Computed values

We ran r2SCAN+rVV10 on r2SCAN geometries on cleavage on the (101) plane of MoSi2 [I4/mmm] (C11b structure, cut between atomic planes 0.98 Å apart, with Si outermost on both sides) (remark: not checked against measurements) and found that its Griffith work of fracture after relaxation in a 1×1 in-plane cell (both fracture surfaces together) is 5.22 J m-2, its rigid W_sep (both faces together, unrelaxed) is 5.56 J m-2 and its critical stress σ_c for rigid cleavage, estimated at the r²SCAN peak-stress opening is 40.3 GPa.
We ran RPBE on rescaled r2SCAN geometries on decohesion at a (111) layer of sulfur atoms substituting for aluminum in cubic Al (aluminium) [Fm-3m] (S coverage 3.63 atoms nm⁻² or 1 per 4 primitive 1×1 cells, no net cell charge, cleavage through a 2.30 Å interlayer gap) (remark: not checked against measurements) and found that its energy per unit cross-sectional area to cleave into two relaxed surfaces is 0.714 J m-2.
We ran HSE06 on r2SCAN geometries on cleavage along the (110) plane of cubic Si (elemental silicon) [Fd-3m] (cut across the 1.92 Å interlayer gap) (remark: not checked against measurements) and found that its Griffith work of fracture after relaxation in a 1×1 in-plane cell (both fracture surfaces together) is 3.47 J m-2.
We ran HSE06 on r2SCAN geometries on cleavage along the (100) plane of cubic SrTiO3 (strontium titanium trioxide) [Pm-3m] (cubic perovskite structure, cut between atomic planes 1.95 Å apart, with Sr and O outermost on one side and Ti and O on the other) (remark: not checked against measurements; in r2SCAN the structure is unstable, or nearly so, even before it's strained; may depend on the slab's thickness) and found that its Griffith work of fracture after relaxation in a 1×1 in-plane cell (both fracture surfaces together) is 2.24 J m-2.
When cleavage along the (110) plane of cubic ZrC (zirconium(IV) carbide) [Fm-3m] (for a stepped cleave in a cell measuring 4.71 by 6.66 Å) is calculated with r2SCAN+rVV10 on r2SCAN geometries (remark: not checked against measurements), the relaxed cleavage energy (sum over both faces, most stable structure found in r2SCAN) is 5.74 J m-2.
When (0001) cleavage with H occupying interstitial sites on the fracture plane in hexagonal Ru (elemental ruthenium) [P6_3/mmc] (Γ_H = 31.58 nm⁻² (2 per primitive 2D cell), cell charge q = 0, cleaved between atomic planes spaced by 2.13 Å) is calculated with r2SCAN (remark: not checked against measurements), the energy per unit cross-sectional area to cleave into two relaxed surfaces is 0.731 J m-2.
When cleavage along the (110) plane of cubic TiC (titanium(IV) carbide) [Fm-3m] (for a stepped cleave in a cell measuring 4.33 by 6.12 Å) is calculated with r2SCAN (remark: not checked against measurements), the relaxed cleavage energy (sum over both faces, most stable structure found in r2SCAN) is 5.67 J m-2.
We ran r2SCAN+rVV10 on r2SCAN geometries on cleavage along the (210) plane of cubic RuAl (ruthenium monoaluminide) [Pm-3m] (complementary Ru- and Al-terminated surfaces, initial interplanar distance 0.67 Å at the cleavage plane) (remark: not checked against measurements; r2SCAN probably overstates the clean faces' magnetism) and found that its Griffith work of fracture after relaxation in a 1×1 in-plane cell (both fracture surfaces together) is 5.95 J m-2, its rigid W_sep (both faces together, unrelaxed) is 6.29 J m-2 and its critical stress σ_c for rigid cleavage, estimated at the r²SCAN peak-stress opening is 37.3 GPa.
We ran PBEsol on cleavage through a sheet of Mg on Co sites in the (0001) plane of Co [P63/mmc] (4.78 Mg per nm² or 1 per 4 primitive cells of the plane, neutral cell, cut between atomic planes 1.98 Å apart) (remark: not checked against measurements) and found that its energy per unit cross-sectional area to cleave into two relaxed surfaces is 3.90 J m-2.
When cleavage on the (111) plane of TaC [Fm-3m] (cut between atomic planes 1.29 Å apart, with C outermost on one side and Ta on the other) is calculated with RPBE on rescaled r2SCAN geometries (remark: not checked against measurements), the Griffith work of fracture after relaxation in a 1×1 in-plane cell (both fracture surfaces together) is 7.64 J m-2, the rigid W_sep (both faces together, unrelaxed) is 8.98 J m-2 and the critical stress σ_c for rigid cleavage, estimated at the r²SCAN peak-stress opening is 63.7 GPa.
When cleavage along the (0001) plane of hexagonal Ti (titanium) [P6_3/mmc] (cut across the 2.32 Å interlayer gap) is calculated with r2SCAN+rVV10 on r2SCAN geometries (remark: not checked against measurements; in r2SCAN the structure is unstable, or nearly so, even before it's strained; r2SCAN probably overstates the clean faces' magnetism), the Griffith work of fracture after relaxation in a 1×1 in-plane cell (both fracture surfaces together) is 4.35 J m-2, the rigid W_sep (both faces together, unrelaxed) is 4.50 J m-2 and the critical stress σ_c for rigid cleavage, estimated at the r²SCAN peak-stress opening is 24.5 GPa.
When cleavage along the (11-20) plane of hexagonal Si3N4 (trisilicon tetranitride) [P6_3/m] (beta-Si3N4 lattice, parted within an atomic layer whose atoms are distributed over the two halves, each ending in N) is calculated with PBEsol on rescaled r2SCAN geometries (remark: not checked against measurements), the Griffith work of fracture after relaxation in a 1×1 in-plane cell (both fracture surfaces together) is 4.05 J m-2.
When cleavage along the (100) plane of monoclinic HfO2 (hafnium(IV) oxide) [P2_1/c] (isostructural with baddeleyite, a < b < c, beta = 100 deg, cleavage plane between adjacent O layers 0.72 Å apart in the bulk) is calculated with HSE06 on r2SCAN geometries (remark: not checked against measurements), the Griffith work of fracture after relaxation in a 1×1 in-plane cell (both fracture surfaces together) is 3.63 J m-2.
When cleavage along the (110) plane of cubic NbC (columbium carbide) [Fm-3m] (niobium and carbon in the top layer of each fracture surface, split between planes spaced 1.58 Å apart) is calculated with r2SCAN (remark: not checked against measurements; may depend on the slab's thickness; r2SCAN probably overstates the clean faces' magnetism), the Griffith work of fracture after relaxation in a 1×1 in-plane cell (both fracture surfaces together) is 6.34 J m-2.
When cleavage through a sheet of Pt on Cu sites in the (111) plane of Cu [Fm-3m] (4.52 Pt per nm² or 1 per 4 primitive cells of the plane, neutral cell, cut between atomic planes 2.06 Å apart) is calculated with r2SCAN (remark: not checked against measurements), the energy per unit cross-sectional area to cleave into two relaxed surfaces is 3.06 J m-2.
We ran r2SCAN on cleavage along the (112) plane of tetragonal WSi2 (tungsten silicide) [I4/mmm] (C11b structure, cleaved between layers 0.67 Å apart, both surfaces Si-terminated) (remark: not checked against measurements) and found that its Griffith work of fracture after relaxation in a 1×1 in-plane cell (both fracture surfaces together) is 5.11 J m-2, its rigid W_sep (both faces together, unrelaxed) is 5.93 J m-2, its theoretical cohesive strength for rigid-block separation is 45.6 GPa, its separation δ at maximum traction is 0.67 angstrom and its rigid separation energy per cut bond is 0.76 eV.
We ran PBEsol on rescaled r2SCAN geometries on cleavage on the (111) plane of CeO2 [Fm-3m] (fluorite-type structure, cut between atomic planes 1.57 Å apart, with O outermost on both sides) (remark: not checked against measurements) and found that its Griffith work of fracture after relaxation in a 1×1 in-plane cell (both fracture surfaces together) is 1.604 J m-2, its rigid W_sep (both faces together, unrelaxed) is 1.621 J m-2 and its critical stress σ_c for rigid cleavage, estimated at the r²SCAN peak-stress opening is 14.9 GPa.
When cleavage along the (01-12) plane of hexagonal Be (beryllium) [P6_3/mmc] (cut across the 0.44 Å interlayer gap) is calculated with RPBE on rescaled r2SCAN geometries (remark: not checked against measurements), the Griffith work of fracture after relaxation in a 1×1 in-plane cell (both fracture surfaces together) is 4.17 J m-2, the rigid W_sep (both faces together, unrelaxed) is 4.39 J m-2 and the critical stress σ_c for rigid cleavage, estimated at the r²SCAN peak-stress opening is 36.5 GPa.
We ran RPBE on rescaled r2SCAN geometries on cleavage along the (110) plane of tetragonal In (indium metal) [I4/mmm] (body-centred tetragonal structure, cut between atomic planes 2.28 Å apart) (remark: not checked against measurements; in r2SCAN the structure is unstable, or nearly so, even before it's strained) and found that its Griffith work of fracture after relaxation in a 1×1 in-plane cell (both fracture surfaces together) is 0.549 J m-2, its rigid W_sep (both faces together, unrelaxed) is 0.554 J m-2 and its critical stress σ_c for rigid cleavage, estimated at the r²SCAN peak-stress opening is 3.48 GPa.
We ran r2SCAN on cleavage along the (111) plane of cubic CdTe (cadmium(II) telluride) [F-43m] (stepped cleavage, 9.27 × 9.27 Å surface cell, γ = 60°) (remark: not checked against measurements; may depend on the slab's thickness) and found that its relaxed cleavage energy (sum over both faces, most stable structure found in r2SCAN) is 0.758 J m-2.
When cleavage along the (310) plane of cubic Mo (molybdenum) [Im-3m] (cut across the 1.00 Å interlayer gap) is calculated with RPBE on rescaled r2SCAN geometries (remark: not checked against measurements; may be of another magnetic state), the Griffith work of fracture after relaxation in a 1×1 in-plane cell (both fracture surfaces together) is 5.87 J m-2, the rigid W_sep (both faces together, unrelaxed) is 6.47 J m-2 and the critical stress σ_c for rigid cleavage, estimated at the r²SCAN peak-stress opening is 36.2 GPa.
We ran PBEsol on rescaled r2SCAN geometries on cleavage along the (110) plane of cubic C (carbon) [Fd-3m] (for a stepped cleave in a cell measuring 2.52 by 7.12 Å) (remark: not checked against measurements; may be of another magnetic state) and found that its relaxed cleavage energy (sum over both faces, most stable structure found in r2SCAN) is 10.04 J m-2.
When cleavage on the (311) plane of CoSi2 [Fm-3m] (fluorite-type structure, cut between atomic planes 0.40 Å apart, with Co outermost on one side and Si on the other) is calculated with r2SCAN (remark: not checked against measurements; may be of another magnetic state; r2SCAN probably overstates the clean faces' magnetism), the Griffith work of fracture after relaxation in a 1×1 in-plane cell (both fracture surfaces together) is 4.38 J m-2, the rigid W_sep (both faces together, unrelaxed) is 4.85 J m-2, the theoretical cohesive strength for rigid-block separation is 31.4 GPa, the separation δ at maximum traction is 0.51 angstrom and the rigid separation energy per cut bond is 0.64 eV.
We ran r2SCAN+rVV10 on r2SCAN geometries on cleavage on the (110) plane of RhAl [Pm-3m] (cut between atomic planes 2.10 Å apart, with Rh and Al outermost on both sides) (remark: not checked against measurements) and found that its Griffith work of fracture after relaxation in a 1×1 in-plane cell (both fracture surfaces together) is 4.55 J m-2, its rigid W_sep (both faces together, unrelaxed) is 4.81 J m-2 and its critical stress σ_c for rigid cleavage, estimated at the r²SCAN peak-stress opening is 32.2 GPa.